Computed values

Compound	Symmetry	Case	Functional	Remark	Result
ZnBi	Pbca	(001)-plane biaxial strain: +3%	r2SCAN meta-GGA	-	near-Fermi-level density of states (DOS, window half-width ≈ 0.4 eV) 0.111 states/eV per atom
Ba2YTaO6	Fm-3m	+1% uniaxial strain along [110]	GGA-PBE	-	V/N 15.5 A^3/atom
Hf2ZrSSe5	P3m1	+1.6% (0001) biaxial strain, out-of-plane dimension fixed	DFT-LDA	-	computed direct band gap 0.759 eV
Ru3HgC	Pm-3m	-1% uniaxial deformation along [110]	r2SCAN meta-GGA	doubtful	magnetic moment 0.44 Bohr magnetons per atom